Computed values

TiVMoRu (F-43m) was studied in r²SCAN, where its electronic density of states near the Fermi level (within about 0.2 eV) equals 0.730 states/eV per atom, its Fermi velocity averaged over the Fermi surface equals 4.372 10⁵ m/s, its direction-averaged ωp equals 6.045 eV and its orientation-averaged ρλ product equals 7.102 10⁻¹⁶ Ω m². Ti4RuAlC2 (P-6m2) (on the lattice of Zr4RuAlC2) was studied in HSE06, where its electronic density of states near the Fermi level (within about 0.2 eV) equals 0.555 states/eV per atom. NiAs-type PtSn (P63/mmc) was studied in mBEEF, where its electronic density of states near the Fermi level (within about 0.2 eV) equals 0.336 states/eV per atom and its Fermi velocity averaged over the Fermi surface equals 10.51 10⁵ m/s. ScAuPtZn (F-43m) was studied in r²SCAN, where its electronic density of states near the Fermi level (within about 0.2 eV) equals 0.416 states/eV per atom, its Fermi velocity averaged over the Fermi surface equals 8.406 10⁵ m/s, its direction-averaged ωp equals 6.963 eV and its orientation-averaged ρλ product equals 8.774 10⁻¹⁶ Ω m². Sr2Au3Sn (R-3m) was studied in WC, where its electronic density of states near the Fermi level (within about 0.2 eV) equals 0.413 states/eV per atom. Within GGA-PBEsol, InAuSb2 (P3m1) (lattice fixed to that of InGaSb2) is found to have an electronic density of states near the Fermi level (within about 0.2 eV) of 0.844 states/eV per atom and a Fermi velocity averaged over the Fermi surface of 4.465 10⁵ m/s. Within HSE06, Ca2Pd2Li (Immm) is found to have an electronic density of states near the Fermi level (within about 0.2 eV) of 0.322 states/eV per atom. Rb2NaCaF6 (Fm-3m) (at 9 GPa) was studied in optB88-vdW (remark: doubtful: a missing or small moment may come from starting with too little spin, or none), where its electronic density of states near the Fermi level (within about 0.2 eV) equals 1.806 states/eV per atom. Within GGA-PBEsol, Re3N (P-6m2) is found to have an electronic density of states near the Fermi level (within about 0.2 eV) of 0.433 states/eV per atom and a Fermi velocity averaged over the Fermi surface of 6.197 10⁵ m/s. PdPtH6 (R-3) (-0.8% (10-10) biaxial strain) was studied in LDA, where its electronic density of states near the Fermi level (within about 0.2 eV) equals 0.134 states/eV per atom, its elastic strain energy equals 0.092 meV atom⁻¹ and its mean in-plane normal stress in the tension-positive convention equals -0.439 GPa. Within HISS, ScPdAg (I4mm) is found to have an electronic density of states near the Fermi level (within about 0.2 eV) of 0.478 states/eV per atom and a Fermi velocity averaged over the Fermi surface of 5.490 10⁵ m/s. Si4C3Ge (P-43m) (at 1.5 GPa) was studied in MS1, where its electronic density of states near the Fermi level (within about 0.2 eV) equals 0.118 states/eV per atom. Within HSE06, WAl (P4/mmm) is found to have an electronic density of states near the Fermi level (within about 0.2 eV) of 0.442 states/eV per atom and a Fermi velocity averaged over the Fermi surface of 8.735 10⁵ m/s. TiPdCoGa (F-43m) was studied in r²SCAN+SOC, where its electronic density of states near the Fermi level (within about 0.2 eV) equals 0.336 states/eV per atom, its largest single-site spin moment (m_max) equals 1.632 μB and its largest orbital moment magnitude on any atom equals 0.046 μB. Within r²SCAN, TaTiN2 (Pmma) is found to have an electronic density of states near the Fermi level (within about 0.2 eV) of 0.453 states/eV per atom. W6Ge2P (P-62m) was studied in r²SCAN-L, where its electronic density of states near the Fermi level (within about 0.2 eV) equals 0.765 states/eV per atom.